Computed values

[MACE-MPA-0 (machine-learned potential)] Ag3Cd2BiO6 [C2/m]: shear modulus (Hill average) = 22.40 GPa, Young's modulus (Hill average) = 61.67 GPa, Poisson's ratio (Hill average) = 0.377, longitudinal speed of sound in a polycrystal = 3.995 km/s, transverse speed of sound in a polycrystal = 1.777 km/s, elastic Debye temperature = 233.8 K
[PET-OMat-S (machine-learned potential)] tetragonal Ba4CuAuSb2 [P4/mmm, No. 123]: bulk modulus = 29 GPa
[HSE06] monoclinic Ti2MoSiGe5 [C2, No. 5]: formation energy = -0.37 eV per atom
[PBEsol+DMFT] monoclinic Zr3Ti2VCu2 [C2, No. 5]: largest lasting moment of a d shell in the paramagnet = 1.174 μB, largest instantaneous moment of a d shell = 2.269 μB, mass enhancement of the quasiparticles = 1.501
[HSE06] tetragonal AgCuBi [I4/mmm, No. 139] (remark: doubtful: it includes the strain energy of another functional's geometry): formation energy = 0.07 eV per atom
[LDA] WNb2 [P-1], on the lattice of WMo2: calculated band gap = 0.00 eV
[PBEsol] orthorhombic LaRuSi2 [Cmcm, No. 63]: formation energy = -0.86 eV per atom
[PET-OMat-S (machine-learned potential)] monoclinic Fe7Co2Al3 [Cm, No. 8]: shear modulus (Hill average) = 53.11 GPa, Young's modulus (Hill average) = 141.9 GPa, Poisson's ratio (Hill average) = 0.336, longitudinal speed of sound in a polycrystal = 5.550 km/s, transverse speed of sound in a polycrystal = 2.760 km/s, elastic Debye temperature = 406.1 K